DFT results

At the r2SCAN level, tetragonal SrAg2F11 (I4/mcm, #140) shows a magnetic moment of 0.00 μB/atom. At the r2SCAN+U level, monoclinic K2Co3(P2O7)2·2H2O (P2_1/c, #14) shows a magnetic moment of 0.00 μB/atom. According to r2SCAN, rhombohedral Rb2AlNp3O12 (R-3m, #166) has a magnetic moment of 0.00 μB/atom. At the r2SCAN+U level, tetragonal CrZrTaO6 (P4_2nm, #102) shows a magnetic moment of 0.00 μB/atom. At the r2SCAN level, orthorhombic Y5Sn (Cmmm, #65) shows a magnetic moment of 0.00 μB/atom. According to r2SCAN, tetragonal TiNbPd2 (P4/mmm, #123) has a magnetic moment of 0.00 μB/atom. According to r2SCAN, orthorhombic Zr6Co5Rh (Cmmm, #65) has a magnetic moment of 0.49 μB/atom. At the r2SCAN+U level, monoclinic SrCrF4 (C2/c, #15) shows a magnetic moment of 0.67 μB/atom.